DFT results

PBE run on HgCaOSe in P3m1, No. 156 (remark: doubtful: the gap is so narrow that the bands may be inverted) finished: mean electron mass = 0.09 m_e
PBEsol run on perovskite CsCdF3 finished: mean electron mass = 0.40 m_e
LDA run on PbZrO2Se in P4/mmm, No. 123, P = 5 GPa finished: mean electron mass = 0.10 m_e
PBE run on LuInGa2O6 in R3, No. 146 finished: mean electron mass = 0.25 m_e
PBEsol+D3 run on In2GaP3 in Imm2, No. 44, uniaxially strained by +0.8% along [010] finished: mean electron mass = 0.07 m_e
vdW-DF-C09 run on Tl2PbSnIBr5 in Pmmm finished: mean electron mass = 0.12 m_e
LDA run on Hg3Zn5S8 in Pm, No. 6 finished: mean electron mass = 0.11 m_e
r²SCAN run on MnCl2 in C2/m, No. 12, (001)-plane biaxial strain: -3% (remark: doubtful) finished: mean electron mass = 1.71 m_e